* an isolated pair of neutral He and Cr atoms, lowest electronic state found, head-on collision, by centre-of-mass energy: scalar-relativistic CCSD(T) (remark: not checked against measurements) distance of closest approach (at 1000 eV) 0.2158 Å, distance of closest approach (at 3000 eV) 0.1133 Å
* clean (001) surface of C54-TiSi2, reaction AcOH → C2H3O2* + H* (by C-H scission; AcOH = acetic acid), 1.57 nm² cell: RPBE//r2SCAN+rVV10 (remark: r2SCAN+rVV10 missed its lab check on barriers; includes a rearrangement of the surface; the slab has a lower form) activation barrier (from the adsorbed state) 1.44 eV
* gaseous GeF3, name: trifluorogermyl radical: PBE0-D3(BJ)//ωB97X-D3(BJ) (remark: not checked against measurements) vertical ionization energy 11.51 eV, adiabatic ionization energy 10.15 eV, vertical electron affinity 2.88 eV, adiabatic electron affinity 3.66 eV, anion vertical detachment energy 4.30 eV
* amorphous Al2O3 surface with an OH density of 7.2 nm⁻², reaction O-H* + Mo(NtBu)2(NMe2)2 → O-Mo(NtBu)2(NMe2)* + HNMe2 (Mo(NtBu)2(NMe2)2 = bis(tert-butylimido)bis(dimethylamido)molybdenum) at a full inhibitor layer of bis(dimethylamino)dimethylsilane (bound by SiMe2(NMe2)2 + H* → SiC4H12N* + C2H7N; 1.8 per nm²), 1.11 nm² cell: r2SCAN+rVV10 (remark: an unconfirmed saddle; one patch of a glass that a learned potential made; the slab has a lower form) Bader charge of the reacting O atom at the transition state -1.49 e, Bader charge of the reacting H atom at the transition state 0.56 e, Bader charge of the reacting Mo atom at the transition state 2.31 e, Bader charge of the reacting N atom at the transition state -1.21 e
* thermal ALD cycle Mo(CO)6 → purge → SiH3Cl → purge for MoSi2 on Si-terminated MoSi2(112) of the tetragonal phase, doses: 10 Pa for 2 s then 100 Pa for 10 s, with 5 s purges: a mean-field microkinetic model on RPBE//rev-vdW-DF2 (worse than guessing on published processes) (remark: this model missed its lab check; the model has no sink for the precursor's carbon, so any that stays limits growth; saturation is unsure, as dense layers rebuild the surface; no growth of MoSi2; that may be false, as this functional puts deposition too far uphill) net Mo growth per cycle (400 °C) 0.00 atoms/nm², net Si growth per cycle (400 °C) 0.00 atoms/nm²
* amorphous indium zinc oxide with an atomic In:Zn ratio of 1:3, Zn atom (neighbours O at 1.92, 1.97, 1.97 and 2.09 Å; nearest metal Zn at 2.89 Å; 2.38 Å from the defect) at interstitial H (charge 0; as H on metal; nearest metals Zn at 1.8 Å, Zn at 1.8 Å, Zn at 2.4 Å, Zn at 3.0 Å and Zn at 3.1 Å): LAK on r2SCAN geometries (remark: a learned potential made the glass; the structure isn't a minimum in HSE06; the isotropic part lacks core polarization; this form is never the stable one in HSE06) isotropic ⁶⁷Zn hyperfine coupling -11.9 MHz, principal ⁶⁷Zn hyperfine value (smallest in size) -11.4 MHz, principal ⁶⁷Zn hyperfine value (middle in size) -11.6 MHz, principal ⁶⁷Zn hyperfine value (largest in size) -12.6 MHz
* (001)-oriented polar orthorhombic Hf0.5Zr0.5O2 (space group Pca2_1) between short-circuited (111)-oriented palladium electrodes, 8 cation planes thick, ordered alloy, fcc Pd strained to fit the film, abrupt single-domain model, polarization counted from cubic fluorite: PBEsol on r2SCAN+rVV10 geometries (remark: not checked against measurements; the electrode is strained by up to 5.4%) out-of-plane electric field in the film (negative if it opposes the polarization) 1.7 MV/cm
* gas-phase dissociative electron attachment e⁻ + GeCl3(StBu) → GeCl3 + StBu⁻: ωB97M-V//ωB97X-D3(BJ) (remark: not checked against measurements) thermochemical threshold energy at 0 K 1.03 eV
* (0001) facet of LaF3, ligand transfer F* + Hhfac → hfac* + HF, which hands hfac to a top La atom (originally bonded to 9 F), 1.33 nm² cell: r2SCAN+rVV10 (remark: the saddle may be that of another motion) zero-point correction to the activation barrier (from the adsorbed state) -0.06 eV, zero-point correction to the transition-state energy (relative to the separated reactants) -0.03 eV
* bare (100) face of TiN, Al atom (bonded to O and 2 C, and to N of the surface) of intact adsorbed AlMe2(OiPr), coverage 0.86 per nm²: r2SCAN ΔSCF on r2SCAN+rVV10 geometries (remark: not checked against measurements) initial-state part of the Al 2p3/2 shift (relative to Al bonded to O and 2 C in gaseous AlMe2(OiPr), after adding the adsorbate-free surface's work function) -0.61 eV
* Cl at the Σ11 (332)[1-10] symmetric tilt grain boundary in fcc Cu, one solute atom per 1.20 nm²: DFT-r2SCAN (remark: not checked against measurements) free-surface segregation energy from a substitutional site in bulk Cu (negative if bound) (solute left where the cleavage finds it) -3.02 eV
* homonuclear pair of neutral krypton atoms in isolation, lowest electronic state found, relative to the separate atoms: scalar-relativistic MP2 (remark: the same calculation in r2SCAN missed its lab check on noble gases' repulsion below 80 eV) interaction energy (3.25 Å apart) 0.098 eV, interaction energy (3.5 Å apart) 0.021 eV, interaction energy (3.75 Å apart) -0.007 eV
* β-Si3N4 [P6_3/m, No. 176], N-site vacancy paired with a Si-on-N antisite defect (V_{N}–Si_{N}), charge +1, spin 1/2, on the N site with 3 Si at a mean 1.73 Å and the N site with 3 Si at a mean 1.74 Å, about C1 symmetry, nucleus: Si with 3 N at 1.73 to 1.74 Å, 3.02 Å from the atom with the most spin: r2SCAN on HSE06 geometries (remark: the isotropic part lacks core polarization) isotropic ²⁹Si hyperfine coupling a -311 MHz, axial ²⁹Si hyperfine coupling b (A∥ = a + 2b) -24.1 MHz
* cubic C [Fd-3m, No. 227], substitutional B atom (B_{C}), charge -1, no free-carrier scattering, 1e20 defects/cm³, 300 K, relaxation-time approximation: HSE06 (partly with r2SCAN force constants) + T-matrix and Boltzmann transport (remark: the same calculation in r2SCAN missed its lab check on dopants that give free carriers) phonon frequency (below which 50% of the heat is carried) 12 THz, phonon mean free path (below which 50% of the heat is carried) 630 nm
* ZrAl3-type Pd3Tl, r2SCAN structure: LAK + Boltzmann transport with a constant mean free path (remark: not checked against measurements) transverse orbital magnetoresistance Δρ/ρ (averaged over three axes, with field times mean free path at 100 T nm) 3.5 %, transverse orbital magnetoresistance Δρ/ρ (averaged over three axes, with field times mean free path at 1000 T nm) 99 %, longitudinal orbital magnetoresistance Δρ/ρ (averaged over three axes, with field times mean free path at 100 T nm) 2.1 %, longitudinal orbital magnetoresistance Δρ/ρ (averaged over three axes, with field times mean free path at 1000 T nm) 58 %
* an adlayer of ZrCp on Si-terminated ZrSi2(021) (axes c < a < b), 0.92 nm² cell: r2SCAN+rVV10//rev-vdW-DF2 (remark: not checked against measurements) mean formation energy per adsorbate (1.1 per nm², against Zr(s), CH4(g) and H2(g)) 3.21 eV, mean formation energy per adsorbate (2.2 per nm², against Zr(s), CH4(g) and H2(g)) 3.45 eV, mean formation energy per adsorbate (3.3 per nm², against Zr(s), CH4(g) and H2(g)) 3.71 eV, mean formation energy per adsorbate (4.4 per nm², against Zr(s), CH4(g) and H2(g)) 4.08 eV
* amorphous Ga2O3, one H2 molecule, at one cell's bottleneck, in a ring of 5 Ga and 5 O atoms, centred 1.58 Å from the nearest atom of the undisturbed glass, closest contact H to O 1.95 Å: r2SCAN+rVV10 (remark: not checked against measurements; a learned potential made the glass; bonds of the glass change; for the intact gas, which may also react with the glass) barrier to permeation (highest point of the easiest path through the glass, relative to the free gas) 1.80 eV, barrier to diffusion (highest point of the easiest path through the glass, relative to the lowest site) 1.92 eV, zero-point correction to the barrier to permeation 0.18 eV
* clean Rh(111), surface Rh atom (bonded to H and 9 Rh; level with the adsorbate-free surface's top heavy atom; one of 2 alike) beside reacted CH2 (split into CH (on Rh) and H (on Rh)), coverage 1.01 per nm²: PBEsol ΔSCF on r2SCAN+rVV10 geometries (remark: other products may be lower) core-level Rh 3d5/2 binding energy (from the Fermi level, calibrated to one measured line) 306.74 eV, core-level Rh 3d5/2 binding-energy shift (relative to the substrate's own line) -0.48 eV
* rutile-structured TiO2 with Ti-site Ge substitution (6 in 8 f.u.), one quasi-random cell, stress-free, space group Imm2, the ideal rutile cell's axes a ≤ b: DFT-PBEsol (remark: not checked against measurements; undoped rutile TiO2 comes out much too soft; includes local shifts around the defects) mean polar displacement of Ti along a 0.000 Å, mean polar displacement of Ti along b 0.000 Å, mean polar displacement of Ti along c 0.003 Å, ionic polarization from formal charges 0.7 μC/cm²
* alpha-cristobalite SiO2 (101) surface carrying 4.9 × 10¹⁴ single silanols/cm², band of the bend of OH bonded to Si (mixed with the motion of the slab's own bonds; the higher in wavenumber of 2 such; 3 modes per cell) at the reacting site before the step Mo(CO)6 → Mo(CO)5* + CO, 1.6 nm² cell: DFT-PBEsol (remark: not checked against measurements) infrared intensity (per cell, field normal to the surface) 51 km/mol
* homonuclear pair of neutral nickel atoms in isolation, lowest electronic state found, classical scattering by the repulsive part of the potential, by centre-of-mass energy: scalar-relativistic MP2 (remark: not checked against measurements; less sure, as one determinant describes the pair poorly; far from CCSD(T), as second order isn't enough) momentum-transfer cross section (at 100 eV) 3.23 Å², momentum-transfer cross section (at 300 eV) 2.04 Å², momentum-transfer cross section (at 1000 eV) 1.08 Å², momentum-transfer cross section (at 3000 eV) 0.573 Å²
* aqueous-phase Si–O bond scission in the SiO2 cluster model Si(OH)F2-OSiH3 by HO2⁻ without O–O cleavage in the anion, 3 further explicit waters, etchant at 1 mol/L, an alternative to the lowest path found, associative path: r2SCAN-D4/SMD//B3LYP-D4 (remark: this method missed its lab check) Gibbs energy barrier at 25 °C (largest rise from the reactants or any minimum reached first) 70.9 kJ/mol
* gaseous Mo(PhEt)(CO)⁻, doublet, anion of: carbonyl(ethylbenzene)molybdenum: ωB97X-D3(BJ) zero-point energy 4.459 eV
* amorphous Al2O3 on an amorphous Si3N4 substrate, Al atom (bonded to 4 O at 1.72 to 1.82 Å; 5.3 Å into the amorphous Al2O3 from the interface) in a stack: r2SCAN ΔSCF on HSE06 geometries (remark: atoms' shifts narrowly missed their lab check; one small model of the interface; the frozen core made Al's shifts 12% off in test molecules) core-level Al 2p binding-energy shift (relative to the mean line inside the amorphous Al2O3) -0.27 eV